First-principles data

formula; case; functional; remark; result
oxygen interstitial near the heterointerface of an amorphous HfO2 film on amorphous In3GaZn2O8; d = 2.8 Å from interface 1 into a-HfO2, first shell: 3 Hf / 1 O (charge +2), 3 Hf (charge -2); DFT-HSE06; "one site in one model; a metastable level; the glass itself may hold the carrier; the defect moves or rebonds away from this site; this method missed its lab check"; "E(0/-1) − E_V, with E_V of amorphous In3GaZn2O8 1.37 eV; trap depth below the conduction band of amorphous In3GaZn2O8, 0/-1 transition 0.90 eV; E(0/-1) − E_V, with E_V of amorphous HfO2 1.81 eV; trap depth below the conduction band of amorphous HfO2, 0/-1 transition 3.74 eV"
O vacancy with added N near the amorphous Al2O3/amorphous In3GaZn2O8 interface; in the amorphous In3GaZn2O8, 0.4 Å away from interface 1; HISS; "one site in one model; the glass itself may hold the carrier; the same calculation in HSE06 missed its lab check"; E(0/-1) − E_V, with E_V of amorphous In3GaZn2O8 2.97 eV